Calculated properties

| formula | symmetry | functional | E$_f$ [eV atom⁻¹] |
|---|---|---|---|
| Ag$_2$GeSTe$_2$ | No. 36 | GGA-PBEsol | -0.06 |
| SrSbO$_3$ | No. 12 | SevenNet-l3i5 (machine-learned potential) | -2.03 |